First-principles data

a-InGaZnO4 model prepared by cooling at 270 K/ps, O atom (bonded to 3 In and 1 Zn; 2.57 Å from the defect) at interstitial H (charge -1; as H on metal; nearest metals Ga at 1.5 Å, Zn at 2.5 Å, In at 2.6 Å, Zn at 2.9 Å and In at 3.3 Å)
functional: HSE06 on r2SCAN geometries
remark: such values missed their lab check; a learned potential made the glass; usually not the lowest form at this charge; the sign means little, as η is near 1
nuclear quadrupole coupling constant C_Q of ¹⁷O: -2.88 MHz